Computed values

* cryolite-type Na3FeF6: DFT (r2SCAN) (remark: the magnetic order is undecided) magnetic moment 0.00 μB/atom
* pseudolyonsite (Cu3V2O8): r²SCAN+U magnetic moment 0.00 μB/atom
* Zr4Os8Si3B [Pm-3m, cubic]: DFT (r2SCAN) magnetic moment 0.00 μB/atom
* cesium vanadium arsenide CsV2As2 [I4/mmm, tetragonal]: DFT (r2SCAN) magnetic moment 0.00 μB/atom
* Sc-Mo-Be compound ScMoBe4 [P6_3/mmc, hexagonal]: DFT (r2SCAN) magnetic moment 0.00 μB/atom
* tungsten selenide WSe5 [R3m, rhombohedral]: r²SCAN+rVV10 magnetic moment 0.00 μB/atom
* magnesium mercury zinc sulfide MgHgZn2S4 [I-4, tetragonal]: DFT (r2SCAN) magnetic moment 0.00 μB/atom
* Hf-Zr-Ti-Mo compound HfZrTiMo3 [P-6m2, hexagonal]: DFT (r2SCAN) magnetic moment 0.00 μB/atom
* Cs2SrSnI6 [P63/mmc]: DFT (r2SCAN) magnetic moment 0.00 μB/atom
* Sc3Ni5Cu7Cd3 [P63mc]: r²SCAN+rVV10 magnetic moment 0.00 μB/atom
* RuPoBr6 [Fdd2, orthorhombic]: r²SCAN+rVV10 magnetic moment 0.00 μB/atom
* chromium hafnium titanium oxide CrHfTiO7 [R-3m, rhombohedral]: r²SCAN+rVV10 magnetic moment 0.00 μB/atom
* IrN2O7 [P1, triclinic]: r²SCAN+rVV10 (remark: the magnetic order is undecided) magnetic moment 0.01 μB/atom
* UNb3 [P2/m]: DFT (r2SCAN) (remark: the magnetic order is undecided) magnetic moment 0.05 μB/atom
* titanium ruthenium sulfide TiRuS3 [P2_1/c, monoclinic]: r²SCAN+rVV10 magnetic moment 0.00 μB/atom
* strontium tungsten telluride Sr3WTe5 [P-1, triclinic]: r²SCAN+rVV10 magnetic moment 0.00 μB/atom